r²SCAN+rVV10 gives ordered In0.5Ga0.5S (#8) a calculated electronic band gap of 1.9 eV. PET-MAD-S 1.6 (machine-learned potential) gives MgBeGeTe4 (#82) an atomic volume of 30 Å^3/atom.